Calculated properties

An ordered monolayer of the alcohol C10H5F17O (R-OH → RO* + ½ H2, R = 1H,1H,2H,2H-perfluorodecyl) on bare Ag(111) substrate was studied in r²SCAN+rVV10 on rev-vdW-DF2 geometries (remark: this kind of calculation missed its lab check), where its packing density with the lowest energy per molecule (out of 2.32, 2.78 and 3.47) equals 2.78 molecules/nm². An ordered monolayer of the thiol C6H5F9S (R-SH → RS* + ½ H2, R = 1H,1H,2H,2H-perfluorohexyl) on bare Co(0001) substrate was studied in optB88-vdW on rev-vdW-DF2 geometries (remark: this kind of calculation missed its lab check), where its packing density with the lowest energy per molecule (out of 2.72, 3.17 and 3.81) equals 3.81 molecules/nm². An ordered monolayer of the phosphonic acid C12H24F3O3P (R-PO(OH)2 → RPO3H* + ½ H2, R = 12,12,12-trifluorododecyl) on bare Au(111) substrate was studied in r²SCAN+rVV10 on rev-vdW-DF2 geometries (remark: this kind of calculation missed its lab check; without the herringbone reconstruction), where its packing density with the lowest energy per molecule (out of 3.43, 3.92 and 4.58) equals 4.58 molecules/nm². An ordered monolayer of the thiol C11H22S (R-SH → RS* + H*, R = undec-10-enyl, H* on a surface anion) on pristine (10-10) face of AlN was studied in BEEF-vdW on rev-vdW-DF2 geometries (remark: this kind of calculation missed its lab check), where its packing density with the lowest energy per molecule (out of 2.59, 3.24 and 4.32) equals 3.24 molecules/nm². Within rev-vdW-DF2, an ordered monolayer of the amine C4H11N (R-NH2 → RNH2*, R = butyl) on bare Ru(10-10) (remark: this kind of calculation missed its lab check) is found to have a packing density with the lowest energy per molecule (out of 3.49 and 4.36) of 3.49 molecules/nm². Within BEEF-vdW on rev-vdW-DF2 geometries, an ordered monolayer of the phosphonic acid C11H26NO3P (R-PO(OH)2 → RPO3H* + ½ H2, R = 11-aminoundecyl) on pristine (100) face of TiN (remark: this kind of calculation missed its lab check) is found to have a packing density with the lowest energy per molecule (out of 3.2, 3.74 and 4.48) of 4.48 molecules/nm². An ordered monolayer of the aminosilane C8H21NSi (O-H* + R-SiMe2(NMe2) → O-SiMe2R* + HNMe2, R = butyl) on hydroxylated rutile SnO2(110), with 4.7 terminal OH and 4.7 bridging OH per nm² was studied in rev-vdW-DF2 (remark: this kind of calculation missed its lab check; sensitive to the slab's thickness), where its packing density with the lowest energy per molecule (out of 2.33 and 3.11) equals 2.33 molecules/nm². Within optB88-vdW on rev-vdW-DF2 geometries, an ordered monolayer of the alkyne C6H10 (R-C≡CH → RCC* + ½ H2, R = butyl) on pristine (110) face of RuAl (remark: this kind of calculation missed its lab check; r2SCAN+rVV10's magnetism here may be an artefact) is found to have a packing density with the lowest energy per molecule (out of 3.19, 3.99 and 5.32) of 3.99 molecules/nm². Within BEEF-vdW on rev-vdW-DF2 geometries, an ordered monolayer of the thiol C18H38S (R-SH → RS* + ½ H2, R = octadecyl) on bare β-Mo2N(001) (remark: this kind of calculation missed its lab check; r2SCAN+rVV10's magnetism here may be an artefact) is found to have a packing density with the lowest energy per molecule (out of 3.69 and 5.54) of 3.69 molecules/nm². Within r²SCAN+rVV10 on rev-vdW-DF2 geometries, an ordered monolayer of the alkyne C14H26 (R-C≡CH → RCC* + ½ H2, R = dodecyl) on bare Al(111) substrate (remark: this kind of calculation missed its lab check) is found to have a packing density with the lowest energy per molecule (out of 3.63, 4.15 and 4.84) of 3.63 molecules/nm². An ordered monolayer of the carboxylic acid C12H25NO2 (R-COOH → RCOO* + H*, R = 11-aminoundecyl, H* on a surface anion) on pristine (10-10) face of GaN was studied in rev-vdW-DF2 (remark: this kind of calculation missed its lab check), where its packing density with the lowest energy per molecule (out of 2.43, 3.04 and 4.06) equals 3.04 molecules/nm². Within r²SCAN+rVV10 on rev-vdW-DF2 geometries, an ordered monolayer of the thiol C11H25NS (R-SH → RS* + H*, R = 11-aminoundecyl, H* on a surface anion) on bare wurtzite ZnO(10-10) (remark: this kind of calculation missed its lab check) is found to have a packing density with the lowest energy per molecule (out of 2.98, 3.98 and 4.47) of 2.98 molecules/nm². An ordered monolayer of the phosphonic acid C12H11O3P (R-PO(OH)2 → RPO3H* + ½ H2, R = biphenyl-4-yl) on bare Ir(111) substrate was studied in BEEF-vdW on rev-vdW-DF2 geometries (remark: this kind of calculation missed its lab check), where its packing density with the lowest energy per molecule (out of 3.93, 4.49 and 5.24) equals 3.93 molecules/nm². An ordered monolayer of the carboxylic acid C12H24O3 (R-COOH → RCOO* + H*, R = 11-hydroxyundecyl, H* on a surface anion) on bare monoclinic HfO2(001) was studied in r²SCAN+rVV10 on rev-vdW-DF2 geometries (remark: this kind of calculation missed its lab check; at one density or more, includes a rearrangement of the surface), where its packing density with the lowest energy per molecule (out of 2.53 and 3.79) equals 2.53 molecules/nm². An ordered monolayer of the alkyne C8H6 (R-C≡CH → RCC* + ½ H2, R = phenyl) on bare Ta(110) substrate was studied in r²SCAN+rVV10 on rev-vdW-DF2 geometries (remark: this kind of calculation missed its lab check), where its packing density with the lowest energy per molecule (out of 3.72, 4.35 and 5.21) equals 3.72 molecules/nm². An ordered monolayer of the phosphonic acid C12H24F3O3P (R-PO(OH)2 → RPO3H* + H*, R = 12,12,12-trifluorododecyl, H* on a surface anion) on rutile TiO2, clean (110) surface was studied in rev-vdW-DF2 (remark: this kind of calculation missed its lab check; sensitive to the slab's thickness; at one density or more, not every molecule is bonded to the surface; at one density or more, protons moved, so the layer isn't quite the equation's product), where its packing density with the lowest energy per molecule (out of 2.61, 3.49 and 3.92) equals 2.61 molecules/nm².